A15 Cr$_{3}$Ir
functional: r2SCAN-L
density of states within about 0.4 eV of the Fermi energy: 1.425 states/eV per atom

Mo5Ag2 (space group I4/mmm)
functional: MVS
density of states within about 0.4 eV of the Fermi energy: 0.803 states/eV per atom

Au$_{2}$GaLaSi (space group P4/nmm), neutral gallium-on-lanthanum antisite defect, 40-atom simulation cell
functional: r2SCAN+SOC
density of states within about 0.4 eV of the Fermi energy: 0.374 states/eV per atom

AuNi$_{4}$Sc (space group F$\bar{4}$3m), zinc dopant on a nickel site, dopant: Zn, 6.25%
functional: HSEsol
density of states within about 0.4 eV of the Fermi energy: 0.480 states/eV per atom

Ag$_{7}$Sn$_{3}$ (space group C2/m)
functional: GAM
density of states within about 0.4 eV of the Fermi energy: 0.333 states/eV per atom

AgAl$_{6}$Ca (space group P4/mmm), neutral silver-on-calcium antisite defect, 32-atom simulation cell
functional: r2SCAN+rVV10
density of states within about 0.4 eV of the Fermi energy: 0.272 states/eV per atom

Sc3In (space group Pm-3m)
functional: TPSS
density of states within about 0.4 eV of the Fermi energy: 1.425 states/eV per atom

W2TiMoTe8 (space group P3m1), neutral Te vacancy (site 2 of 8), 36-atom cell
functional: r2SCAN
density of states within about 0.4 eV of the Fermi energy: 0.334 states/eV per atom

ω-B$_{2}$W, bismuth dopant on a tungsten site, dopant: Bi, 6.25%
functional: MS1
density of states within about 0.4 eV of the Fermi energy: 0.278 states/eV per atom

Pd$_{9}$Ta$_{2}$Zn (space group P4/mmm), tungsten dopant on a tantalum site, substituted fraction x = 1/8
functional: r2SCAN
density of states within about 0.4 eV of the Fermi energy: 0.502 states/eV per atom

Co$_{2}$NiW (space group P4/mmm), neutral cobalt-on-tungsten antisite defect, 32-atom simulation cell
functional: WC
density of states within about 0.4 eV of the Fermi energy: 0.899 states/eV per atom
spin polarisation of the electronic states near the Fermi level: -23.52 %
total spin magnetic moment of the cell: 5.97 Bohr magnetons
highest spin moment of any atom: 1.975 Bohr magnetons

Cu$_{2}$Mg$_{3}$Y$_{3}$Zn (space group P31m), iron dopant on a copper site, substituted fraction x = 1/6
functional: PBEsol
density of states within about 0.4 eV of the Fermi energy: 0.810 states/eV per atom

AlOZr$_{3}$ (space group Cmcm), neutral zirconium vacancy (15-fold site), 30-atom simulation cell
functional: LDA
density of states within about 0.4 eV of the Fermi energy: 0.686 states/eV per atom

La4AsTe7 (space group P-4m2), neutral H interstitial, 24-atom cell
functional: PBEsol
density of states within about 0.4 eV of the Fermi energy: 0.258 states/eV per atom

PtIn2 (space group Fm-3m), Fe substituting for In, 1 in 16
functional: HSE06
density of states within about 0.4 eV of the Fermi energy: 0.384 states/eV per atom
spin polarisation of the electronic states near the Fermi level: -11.73 %
highest spin moment of any atom: 3.709 Bohr magnetons

AlCu$_{2}$Se$_{4}$Zn (space group I$\bar{4}$2m), cadmium dopant on an aluminum site, substituted fraction x = 1/4
functional: HSE06
density of states within about 0.4 eV of the Fermi energy: 0.420 states/eV per atom